Task: estimate the r2SCAN result for neutral As on the Ag site in SrCaAg2As2 in P-3m1 (24 atoms per supercell).
Answer: avg. 1NN radial relaxation around the defect (+ outward, − inward) 0.113 Å and largest atomic shift in the host crystal 0.161 Å

Q: What does PBEsol give for the neutral Mn vacancy in Mg2CrMn3S8 in R-3m (28 atoms per supercell)?
A: The avg. 1NN radial relaxation around the defect (+ outward, − inward) is 0.064 Å and the largest atomic shift in the host crystal is 0.189 Å.

Q: What does r2SCAN give for neutral Li on the Cd site (site 3 of 3) in RbLiCd3O4 in Cm (27 atoms per supercell)?
A: The avg. 1NN radial relaxation around the defect (+ outward, − inward) is -0.050 Å and the largest atomic shift in the host crystal is 0.252 Å.

Q: What does HSE06 give for a neutral Mg vacancy (site 2 of 2) in Mg2SnSiN4 in P21 (32-atom cell)?
A: The avg. 1NN radial relaxation around the defect (+ outward, − inward) is 0.120 Å and the largest atomic shift in the host crystal is 0.204 Å.

Task: estimate the r2SCAN result for neutral Se on the Tl site in Ni2TlSe2 in I4/mmm (25 atoms per supercell).
Answer: avg. 1NN radial relaxation around the defect (+ outward, − inward) -0.020 Å and largest atomic shift in the host crystal 0.417 Å

Task: estimate the r2SCAN result for the neutral Ti vacancy (site 1 of 4) in Ti4WAl2C3 in R3m (40 atoms per supercell).
Answer: avg. 1NN radial relaxation around the defect (+ outward, − inward) 0.048 Å and largest atomic shift in the host crystal 0.089 Å

Q: What does r2SCAN give for neutral Si on the Ge site (site 2 of 5) in Ge5Si4C in Imm2 (50 atoms per supercell)?
A: The avg. 1NN radial relaxation around the defect (+ outward, − inward) is -0.040 Å and the largest atomic shift in the host crystal is 0.040 Å.

Task: estimate the r2SCAN result for the neutral As vacancy in Ni9Ge2As in P4/mmm (48 atoms per supercell).
Answer: avg. 1NN radial relaxation around the defect (+ outward, − inward) -0.027 Å and largest atomic shift in the host crystal 0.069 Å